First-principles data

Si (silicon), tantalum diffusing interstitially, path: the lowest for long-range travel, charge 0 by DFT (PBEsol) (remark: a change of spin could lower the barrier) => Em 2.67 eV
amorphous oxide with a metal composition of In:Ga:Zn = 2:2:1, O atom (bonded to 1 In and 2 Ga at 1.85 to 2.10 Å), pristine structure from quench run 3 by HSE06 on r²SCAN geometries (remark: such values missed their lab check; a learned potential made the glass) => ¹⁷O C_Q 5.60 MHz
the gas-phase dissociative ionization e⁻ + NFBr → NF + Br⁺ + 2 e⁻ by PBE0-D3(BJ)//ωB97X-D3(BJ) (remark: not checked against measurements) => Eth (thermochemical, 0 K) 13.29 eV
amorphous InGaZnO4 of low density (5.53 g/cm³), O atom (bonded to 2 In and 1 Zn; to 3 In and 1 Zn without the defect; 3.89 Å from the defect) at an O vacancy (charge +2; the missing O was bonded to 2 In, 1 Ga and 1 Zn; nearest metals Ga at 2.0 Å, Zn at 2.0 Å, In at 2.2 Å, In at 2.7 Å and In at 2.8 Å) by HSE06 on r²SCAN geometries (remark: such values missed their lab check; a learned potential made the glass; the sign means little, as η is near 1) => ¹⁷O C_Q -3.68 MHz
Hf2Ge (I4/mcm), r2SCAN structure by PBEsol + Boltzmann transport with a constant relaxation time (remark: the same calculation in r2SCAN missed its lab check on Hall coefficients for a constant mean free path; so anisotropic that a polycrystal's value can lie far from the mean) => ordinary low-field Hall coefficient RH for B ∥ a at 295 K (negative for electrons) 2.83 ×10⁻¹⁰ m³/C, low-field ordinary Hall coeff. (295 K, B ∥ c, n-type negative) 18.9 ×10⁻¹⁰ m³/C, direction-averaged ordinary low-field Hall coefficient RH at 295 K (negative for electrons) 8.20 ×10⁻¹⁰ m³/C
dissociation step *RhCl(PF3) → *RhCl + *PF3 on I/Rh(111) with 4.0 I atoms per nm² already on the surface, simulation cell of 1.01 nm² in the surface plane by rev-vdW-DF2 (remark: this method missed its lab check on clean surfaces' barriers; the barrier may be too high, as the path starts above the reactants' lowest state) => activation barrier relative to the adsorbed reactant 1.11 eV, activation energy of the reverse reaction from the separately adsorbed products 1.28 eV, ETS(covered) − ETS(clean), both relative to the gas phase 0.95 eV
the reaction SiCl3N(C(CH3)(NCH3))(CH3)* → Me-amd* + SiCl3* on Si-terminated NiSi2(111), Me-amd: N,N'-dimethylacetamidinate by r²SCAN+rVV10//rev-vdW-DF2 (remark: not checked against measurements; a lower, chelated state may have been missed) => ΔrE for separately adsorbed species -1.23 eV
oxygen replacing one titanium atom 1.0 Å below the silicon-terminated (021) face of C49-TiSi2, axes a < c < b, O relaxes off the site by BEEF-vdW on rescaled rev-vdW-DF2 geometries (remark: the same calculation in rev-vdW-DF2 missed its lab check on pure metals; the real surface would probably be partly covered by its own adatoms) => substitutional formation energy E_f (μ_O from gaseous H2O minus H2, μ_Ti from bulk solid Ti) 1.90 eV, segregation energy relative to the equivalent site 4.5 Å below the surface (negative if this site is favored) -1.73 eV
(0001) face of α-quartz SiO2 with 9.7 geminal silanols per nm², after 3.5 OH per nm² were substituted by Cl, reaction OH(surface) + 1/2 Cl2(g) → Cl(surface) + 1/2 O2(g) + 1/2 H2(g), lateral cell area of 1.44 nm² by r²SCAN+rVV10 (remark: not checked against measurements) => integral reaction energy at this coverage, averaged from zero coverage 1.98 eV
bare monoclinic HfO2(-111), F atom (bonded to 2 Hf of the surface) of reacted NF3 (split into NO (with O from the slab, with no bond to the surface) and 3 × F (on Hf)), coverage 0.76 per nm² by r²SCAN+rVV10 (remark: other products may be lower) => smallest r(F–Hf) to a substrate atom 2.13 angstrom, d_max(F–Hf_surf) 2.16 angstrom, height above the topmost non-hydrogen atom of the adsorbate-free surface 0.0 angstrom
HfCp2Cl2 adsorbed on diamond(100)-(2×1), with one H on each dimer atom, molecular adsorption, coverage 0.99 nm⁻² by r²SCAN+rVV10 => surface preparation energy (distortion to the adsorption geometry) 0.00 eV, adsorbate strain energy (distortion/interaction analysis) 0.00 eV, adsorbate-slab interaction energy, excluding deformation energies -0.60 eV, E_ads,nl (nonlocal dispersion part of the adsorption energy) -0.52 eV
gaseous WBr3, 10 Pa in N2 carrier gas at 100 Pa by unimolecular rate theory on ωB97M(2)//PBE0-D3(BJ) (remark: the same calculation in ωB97M-V missed its lab check on main-group rates; a ground state's spin is unsure) => log10(k_max / s⁻¹) for total one-step unimolecular decomposition at 100 °C, with k_max an upper bound -36.9, log10(k_max / s⁻¹) for total one-step unimolecular decomposition at 200 °C, with k_max an upper bound -26.5, log10(k_max / s⁻¹) for total one-step unimolecular decomposition at 300 °C, with k_max an upper bound -19.7, log10(k_max / s⁻¹) for total one-step unimolecular decomposition at 400 °C, with k_max an upper bound -15.1